formula	symmetry	experiment	theory	G [GPa]	tensile modulus [GPa]	Poisson ratio	calculated density [g/cc]	bulk modulus of elasticity [GPa]	universal elastic anisotropy index
LiYS2	No. 166	-	r2SCAN	31.0	77.3	0.25	3.25	49.7	0.88
CaMnF4	No. 140	-	r2SCAN+U	29.7	78.0	0.31	3.73	69.9	2.7
TmBe13	Fm-3c	density = 3.589 g/cm³ (X-ray density)	r2SCAN	133	288	0.08	3.65	115	0.05
YMgAgGa	No. 216	-	r2SCAN	30.9	80.9	0.31	5.87	70.7	0.70
NaGaGe2O6 clinopyroxene	-	-	r2SCAN	53.0	135	0.27	4.87	92.0	0.95
Li14P2O3N6	No. 147	-	r2SCAN	74.5	175	0.17	2.21	88.8	0.09
MoMnCo	No. 74	-	r2SCAN	147	359	0.22	9.26	217	0.07
NaHg2	P6/mmm	density = 9.96 g/cm³ (modified AlB2 type, X-ray density from lattice parameters)	r2SCAN	11.7	30.8	0.32	9.67	28.0	0.60
CaBi2Te4	No. 166	-	r2SCAN+rVV10	18.6	46.6	0.25	6.67	29.8	1.3
HfRhCu4	F-43m	-	r2SCAN	68.3	183	0.34	11.3	186	0.07
La5Au	No. 123	-	r2SCAN	17.4	44.4	0.28	7.13	33.3	1.3
LaFeGe2	P-1	-	r2SCAN	42.6	110	0.28	6.97	84.6	0.35
LaYRuCu	No. 216	-	r2SCAN	24.9	68.1	0.37	7.55	85.6	0.18
Y4Pd2InGe4	No. 12	-	r2SCAN	55.2	139	0.26	7.06	95.1	0.45
YScAg2	No. 225	-	r2SCAN	26.9	72.4	0.35	6.62	79.3	0.08
ordered W0.25Mo0.75	No. 71	-	r2SCAN	135	351	0.29	12.5	285	0.16